Computed values

We ran PBEsol on Fe₃Co₃Ni (space group I4mm, #107) (+2.4% (110) biaxial strain, out-of-plane dimension fixed) and found that its density of states N(E) averaged over approximately E_F ± 0.2 eV is 0.947 states/eV per atom, its DOS spin polarization near E_F is -53.77 %, its max. atomic spin moment m_s is 2.601 μB, its strain energy is 16.29 meV per atom and its mean in-plane stress σ_∥ (positive = tensile) is 9.526 GPa.
When C40 TiSi₂ (space group P6₂22, #180) (at 3 gigapascals) is calculated with HSE06, the density of states N(E) averaged over approximately E_F ± 0.2 eV is 0.302 states/eV per atom.
When CuAu₂In₂ (space group P3̄m1, #164) is calculated with v2-sregTM, the density of states N(E) averaged over approximately E_F ± 0.2 eV is 0.237 states/eV per atom.
When Zr2OF5 (space group I4/mmm) is calculated with PBEsol+U, the density of states N(E) averaged over approximately E_F ± 0.2 eV is 0.466 states/eV per atom.
We ran PBEsol on Ru7Al3 (space group C2/m) (at 2 GPa) and found that its density of states N(E) averaged over approximately E_F ± 0.2 eV is 0.770 states/eV per atom.
When Ba₃Al₂In₄ (space group C2/m, #12) is calculated with r²SCAN+SOC, the density of states N(E) averaged over approximately E_F ± 0.2 eV is 0.461 states/eV per atom.
When VPt2Se5Te (space group P3m1) is calculated with rVV10, the density of states N(E) averaged over approximately E_F ± 0.2 eV is 0.402 states/eV per atom, the DOS spin polarization near E_F is 66.16 % and the max. atomic spin moment m_s is 1.489 μB.
When Zr₂CoNiSb₂ (space group P4̄m2, #115) (fixed Zr₂CoNiBi₂ cell) is calculated with PBEsol, the density of states N(E) averaged over approximately E_F ± 0.2 eV is 0.478 states/eV per atom, the polycrystalline shear modulus in the Voigt-Reuss-Hill approximation is 63.47 GPa, the E_Hill is 159.2 GPa, the c11 is 188.5 GPa, the c12 is 78.93 GPa and the c13 is 56.73 GPa.
We ran rMS-RPBEl on A15 Mo₃Si (space group Pm3̄n, #223) (remark: doubtful) and found that its density of states N(E) averaged over approximately E_F ± 0.2 eV is 0.485 states/eV per atom.
When Cu₃AsSe₄ (space group I4̄2m, #121) is calculated with HSE06, the density of states N(E) averaged over approximately E_F ± 0.2 eV is 0.056 states/eV per atom.
When RuPtNiAl (space group F4̄3m, #216) is calculated with r2SCAN (remark: doubtful: the average over energy may be far from the value at the Fermi level itself, and can even change the other way), the density of states N(E) averaged over approximately E_F ± 0.2 eV is 1.427 states/eV per atom.
When RuO₂ (space group C2/m, #12) (+1% (001) biaxial strain, out-of-plane dimension fixed) is calculated with r2SCAN, the density of states N(E) averaged over approximately E_F ± 0.2 eV is 0.516 states/eV per atom, the strain energy is 3.379 meV per atom and the mean in-plane stress σ_∥ (positive = tensile) is 5.234 GPa.
We ran r2SCAN on MnB₄ (space group Immm, #71) and found that its density of states N(E) averaged over approximately E_F ± 0.2 eV is 0.089 states/eV per atom, its DOS spin polarization near E_F is -19.55 % and its max. atomic spin moment m_s is 0.750 μB.
When Li₂CaAg₂As₂ (space group R3̄m, #166) is calculated with mBEEF, the density of states N(E) averaged over approximately E_F ± 0.2 eV is 0.087 states/eV per atom.
When SnV₂S₂Se₄ (space group C2/m, #12) is calculated with HSE06+D3(BJ), the density of states N(E) averaged over approximately E_F ± 0.2 eV is 0.240 states/eV per atom.
When rock-salt HgTe (at 3 gigapascals) is calculated with SCAN, the density of states N(E) averaged over approximately E_F ± 0.2 eV is 0.536 states/eV per atom and the mean Fermi velocity ⟨v_F⟩ is 9.186 10⁵ m/s.
When Y₄PtGa₃ (space group Imm2, #44) is calculated with PBEsol, the density of states N(E) averaged over approximately E_F ± 0.2 eV is 0.749 states/eV per atom.
We ran BEEF-vdW on Ta6WSi (space group Pm-3) and found that its density of states N(E) averaged over approximately E_F ± 0.2 eV is 0.802 states/eV per atom.
We ran LDA on PtF2 (space group P42/mnm) (remark: doubtful: a missing or small moment may come from starting with too little spin, or none) and found that its density of states N(E) averaged over approximately E_F ± 0.2 eV is 0.767 states/eV per atom.
We ran PBEsol on Y₅SeP₄ (space group R3̄m, #166) (fixed Sc₅SeP₄ cell) and found that its density of states N(E) averaged over approximately E_F ± 0.2 eV is 0.169 states/eV per atom.
When Zr₄NbC₅ (space group I4/m, #87) is calculated with PBEsol, the density of states N(E) averaged over approximately E_F ± 0.2 eV is 0.224 states/eV per atom.
When Cr₂N (space group P4₂/mnm, #136) is calculated with mBEEF, the density of states N(E) averaged over approximately E_F ± 0.2 eV is 1.102 states/eV per atom.
When TiTaW4 (space group F-43m) is calculated with PBEsol, the density of states N(E) averaged over approximately E_F ± 0.2 eV is 0.534 states/eV per atom.
When 1T-VTe₂ (under biaxial strain of +1.5% in the (0001) plane) is calculated with r²SCAN+rVV10, the density of states N(E) averaged over approximately E_F ± 0.2 eV is 0.795 states/eV per atom, the mean Fermi velocity ⟨v_F⟩ is 2.473 10⁵ m/s, the DOS spin polarization near E_F is 73.06 %, the max. atomic spin moment m_s is 1.637 μB, the strain energy is 2.899 meV per atom and the mean in-plane stress σ_∥ (positive = tensile) is 1.227 GPa.
When LaMn₂In₂B (space group P4/mmm, #123) is calculated with LDA, the density of states N(E) averaged over approximately E_F ± 0.2 eV is 0.820 states/eV per atom, the DOS spin polarization near E_F is 31.14 % and the max. atomic spin moment m_s is 2.399 μB.
We ran LDA on Fe3Al (space group Fm-3m) (+2% biaxial strain in the (111) plane) and found that its density of states N(E) averaged over approximately E_F ± 0.2 eV is 1.102 states/eV per atom, its mean Fermi velocity ⟨v_F⟩ is 1.936 10⁵ m/s, its DOS spin polarization near E_F is 0.44 %, its max. atomic spin moment m_s is 2.216 μB, its magnetocrystalline anisotropy energy (MAE, easy axis positive) is -0.011 meV per atom and its MAE density (easy axis if positive) is -0.166 MJ/m³. Measurements on unstrained Fe3Al (D03, Fm-3m) find an ordered moment of 2.14 μB (for Fe, the other Fe site, not Fe1) and a magnetic anisotropy constant of -0.008 MJ/m³ (300 K, ordered).
We ran r2SCAN on Cu2FeAlO4 (space group P-3m1) (remark: doubtful: the run may have ended in a false, metastable or unconverged electronic or spin state) and found that its density of states N(E) averaged over approximately E_F ± 0.2 eV is 0.431 states/eV per atom, its DOS spin polarization near E_F is 10.15 % and its max. atomic spin moment m_s is 2.562 μB.
We ran M06-SX on Cr₂NbWN₄ (space group P3m1, #156) and found that its density of states N(E) averaged over approximately E_F ± 0.2 eV is 0.180 states/eV per atom.
We ran PBEsol on In₃Ba₂SrAsSb₂ (space group Amm2, #38) and found that its density of states N(E) averaged over approximately E_F ± 0.2 eV is 0.487 states/eV per atom.
When HfTi₄C₅ (space group R3̄m, #166) is calculated with v2-sregTM, the density of states N(E) averaged over approximately E_F ± 0.2 eV is 0.142 states/eV per atom.
When HfTaSnTe₆ (space group P3m1, #156) (uniaxially strained by +1% along [112̄0]) is calculated with r²SCAN+D3(BJ), the density of states N(E) averaged over approximately E_F ± 0.2 eV is 0.420 states/eV per atom, the strain energy is 0.634 meV per atom and the uniaxial stress (+ tensile, − compressive) is 0.649 GPa.
When KHfTe₂ (space group R3m, #160) is calculated with r2SCAN, the density of states N(E) averaged over approximately E_F ± 0.2 eV is 0.516 states/eV per atom, the mean Fermi velocity ⟨v_F⟩ is 4.429 10⁵ m/s, the polycrystalline shear modulus in the Voigt-Reuss-Hill approximation is 21.80 GPa, the E_Hill is 54.94 GPa, the c11 is 65.98 GPa and the c12 is 21.88 GPa.